DFT results

r2SCAN run on MgO (Fm-3m), (111) surface plane, 17.0 Å slab, with a stepped cut in a cell of 5.93 × 5.93 Å at 60°, on one of the slab's two faces, for the O atom 0.95 Å below the outermost atom (remark: may depend on the slab's thickness) finished: partial charge from Bader analysis = -1.64 e, shortest O-Mg interatomic distance = 1.877 Å